DFT results

Formula; Space group; Case; Theory; Remark; Result
C15H15NSe2; P-1; self-trapped electron; r2SCAN+rVV10; -; "trapping energy 0.03 eV; level position below the CBM 0.21 eV; strain energy of the distorted lattice 0.18 eV"
Ag3TaS4; P-43m; self-trapped hole; r2SCAN+rVV10; no self-trapped carrier was found; trapping energy 0.00 eV
cubic BaF2; -; self-trapped hole; r2SCAN; -; "trapping energy 1.61 eV; trap level above the valence band edge 4.54 eV; strain energy of the distorted lattice 2.93 eV; hopping activation energy E_a 0.27 eV"
Ba2CaAl2As4; C2/m; self-trapped electron; r2SCAN+rVV10; no self-trapped carrier was found; trapping energy 0.00 eV
TeO2; Fdd2; self-trapped electron; r2SCAN; -; "trapping energy 0.81 eV; level position below the CBM 2.61 eV; strain energy of the distorted lattice 1.80 eV; hopping activation energy E_a 0.50 eV"
Bi3TaO7; P-1; self-trapped hole; r2SCAN; -; "trapping energy 0.36 eV; trap level above the valence band edge 1.12 eV; strain energy of the distorted lattice 0.76 eV; hopping activation energy E_a 0.12 eV"
Sr2BiScO6; P21/c; self-trapped hole; r2SCAN; -; "trapping energy 0.48 eV; trap level above the valence band edge 1.38 eV; strain energy of the distorted lattice 0.90 eV; hopping activation energy E_a 0.26 eV"
Ti2O(PO4)2; P-1; self-trapped electron; r2SCAN; -; "trapping energy 0.74 eV; level position below the CBM 1.62 eV; strain energy of the distorted lattice 0.88 eV; hopping activation energy E_a 0.23 eV"
Ba3MgNb2O9; P-3m1; self-trapped electron; r2SCAN; -; "trapping energy 0.15 eV; level position below the CBM 0.97 eV; strain energy of the distorted lattice 0.82 eV"
Mg2GeS4; Pnma; self-trapped electron; r2SCAN; -; "trapping energy 0.16 eV; level position below the CBM 0.94 eV; strain energy of the distorted lattice 0.78 eV; hopping activation energy E_a 0.16 eV"
InAsSe3; C2/m; self-trapped hole; r2SCAN+rVV10; no self-trapped carrier was found; trapping energy 0.00 eV
BaHI3O9; P21/c; self-trapped hole; r2SCAN; -; "trapping energy 0.67 eV; trap level above the valence band edge 2.23 eV; strain energy of the distorted lattice 1.56 eV"